Computed values

Q: What does r²SCAN+rVV10 give for AlH3(NMe3) adsorbed on Ru(0001), with a quarter layer of O in hcp hollows (2×2) (undissociated, 0.99 molecules/nm²) (remark: at best metastable, as a reacted form is lower in r2SCAN+rVV10)?
A: The substrate deformation energy E_def,sub is 0.13 eV, the distortion energy of the adsorbate, E_dist,ads is 0.86 eV, the adsorbate-surface interaction energy E_int at the adsorbed geometry is -3.24 eV and the adsorption energy contribution from nonlocal vdW correlation is -0.52 eV.